With PBE, we obtain for La2ScAlO6 (R-3) a formation energy per atom of -3.4 eV/atom.

With HSEsol, we obtain for a (001) film of YbTe (about 12 Å thick) an E<sub>vac</sub> − E<sub>CBM</sub> of 3.3 eV.

With PBEsol, we obtain for a Ga<sub>Zn</sub> center in tetragonal ZnPtY<sub>2</sub> (No. 123) (doped with 25% gallium) a mean density of states in a window of roughly ±0.4 eV centred on E<sub>F</sub> of 0.593 states/eV per atom.

With PBE+D3(BJ), we obtain for a S<sub>Te</sub><sup>0</sup> center (site 1 of 2) in trigonal Ga<sub>3</sub>InTe<sub>2</sub>S<sub>2</sub> (No. 156) (32-atom simulation cell, with respect to the elemental phases) an E<sub>f</sub> of -0.9 eV.

Calculations on a tetragonal InScN<sub>2</sub>(110) slab (No. 123) (11.4 Å thick) with LDA yield an E<sub>vac</sub> − E<sub>VBM</sub> of 4.0 eV.

Calculations on a (111) film of NiAs2 (about 10 Å thick, with Bi for the outermost As) with PBEsol yield a mean density of states in a window of roughly ±0.2 eV centred on E<sub>F</sub> of 0.639 states/eV per atom.

With optB86b-vdW, we obtain for ReTe2 (Pa-3) (remark: doubtful: it includes the strain energy of another functional's geometry) a formation energy per atom of 0.2 eV/atom.

When Fe2MnSi (Fm-3m) is measured, the saturation moment per atom is 0.44 μB (L21, spontaneous magnetisation at 4.2 or 5 K). Calculations on L21 Fe<sub>2</sub>MnSi with LDA yield a net spin moment of 0.7 Bohr magnetons per atom.

With r2SCAN+rVV10, we obtain for a trigonal AlInCu<sub>2</sub>O<sub>4</sub>(10-10) slab (No. 164) (13.5 Å thick) an E<sub>vac</sub> − E<sub>CBM</sub> of 4.2 eV.

Calculations on orthorhombic ReMoS<sub>2</sub>Te<sub>2</sub> (No. 44) with LDA yield a mean density of states in a window of roughly ±0.4 eV centred on E<sub>F</sub> of 0.405 states/eV per atom.

Calculations on the (110) surface of β-LiPb (Pm-3m) (5.0 Å film) with PBEsol yield a WF of 3.4 eV.

Calculations on rhombohedral FePSe<sub>3</sub> (No. 148) with PBE+D3(BJ) (remark: doubtful) yield a formation energy per atom of -0.2 eV/atom.

Calculations on rhombohedral NbTaLi<sub>2</sub>S<sub>6</sub> (No. 146) with PET-OMat-S (machine-learned potential) yield a V/N of 20 Å^3/atom.

With r2SCAN, we obtain for the (11-20) surface of FePd (R-3m) (8.1 Å film) a WF of 4.3 eV.

Calculations on a monoclinic ZnPdMg<sub>4</sub>(100) slab (No. 12) (15.1 Å thick) with PBE yield a mean density of states in a window of roughly ±0.2 eV centred on E<sub>F</sub> of 0.314 states/eV per atom.

With PBEsol, we obtain for a Ge<sub>Al</sub> center in rhombohedral AlInCdO<sub>4</sub> (No. 160) (sublattice concentration 1/4) a substitution energy E<sub>sub</sub> of 3.7 eV.